Computed values

Compound	Symmetry	Case	Functional	Remark	Volume per atom [Å³ per atom]
tetragonal intermetallic Ba2ZnGa	No. 123	-	HSE06	-	34.7
orthorhombic Al2InNAs2	No. 44	ε_biax = -1.5% in the (100) plane	PET-OMat-S (machine-learned potential)	-	19.8
monoclinic ZnAg2SiS3Se	No. 8	-	MACE-MPA-0 (machine-learned potential)	-	22.3
hexagonal tungsten molybdenum sulfide (W3MoS8)	No. 187	-	GFN1-xTB (tight binding)	doubtful: it relaxed to a cell whose proportions differ from the given one's by over 8%	17.1
trigonal magnesium zinc oxide (MgZn5O6)	No. 164	-	HSE06	-	9.7
rhombohedral lanthanum yttrium scandium oxide (La2YScO6)	No. 146	-	WC	-	14.9
rhombohedral Ti6CSb	No. 148	-	PBEsol	-	15.8
Mg4TaNbN6	C2	-	r2SCAN	-	12.3